formula, space group, system, functional, mean absorption of a small sphere in water from 400 to 700 nm [μm² per μm³], mean absorption of a small sphere in water from 700 to 1350 nm [μm² per μm³], mean ε2 of the transitions between bands from 800 to 2500 nm
cubic Lu2NiIr, "Fm-3m, No. 225", "wavelength: 633, thickness: 10", GGA-PBEsol, 20.1, 6.9, 31.3
tetragonal SrPd2Ga2, "I4/mmm, No. 139", "wavelength: 633, thickness: 10", GGA-PBEsol, 34.4, 4.3, 29.1
orthorhombic AgAlGe, "Ama2, No. 40", "wavelength: 633, thickness: 10", GGA-PBEsol, 5.7, 1.6, 96.9
tetragonal Rh5CdZnIn37, "P4, No. 75", "wavelength: 633, thickness: 10", r²SCAN, 11.1, 2.9, 68.1
monoclinic SrHf3S6, "C2/m, No. 12", "wavelength: 633, thickness: 10", GGA-PBEsol, 10.1, 17.0, 0.1
HfNb8C8, P-31m, "wavelength: 633, thickness: 10", GGA-PBEsol, 15.2, 3.8, 58.5